DFT results

With r2SCAN, we obtain for the (010) surface of Ag2FeGeSe4 (Pmn21) (ending in Ag2Se2 over FeGeSe, from the bulk band edges) an ionization potential of 5.13 eV.